Computed values

At the r2SCAN on HSE06 geometries level, N on O's site in wurtzite ZnO in P63mc (charge +2, spin 1/2, about Cs symmetry) (remark: this charge is never the stable one) shows a total spin-up minus spin-down population of the N atoms of 0.49 electrons, a total spin-up minus spin-down population of the O atoms of 0.41 electrons and a total spin-up minus spin-down population of the Zn atoms of 0.10 electrons.
At the PBEsol on HSE06 geometries level, a titanium dopant on a silicon site (Ti_Si) in sinoite (Si2N2O) (q = -1, S = 1/2, approximately C1 symmetry) shows a total spin-up minus spin-down population of the N atoms of 0.09 electrons, a total spin-up minus spin-down population of the O atoms of 0.02 electrons, a total spin-up minus spin-down population of the Si atoms of 0.07 electrons and a total spin-up minus spin-down population of the Ti atoms of 0.82 electrons.
At the HSE06 hybrid DFT level, a vacant nitrogen site (Va_N) in beta-Si3N4 (net charge -2, electron spin 1/2, host N site with 3 bonds to Si averaging 1.74 Å, symmetry close to Cs) shows a total spin-up minus spin-down population of the N atoms of 0.29 electrons and a total spin-up minus spin-down population of the Si atoms of 0.71 electrons.